With HSE06, we obtain for a Bi-for-Mo substitution (BiMo) in MoN (space group P3m1, No. 156) (1 in every 18 substituted) a DOS near E<sub>F</sub> (about ±0.4 eV) of 0.407 states/eV per atom.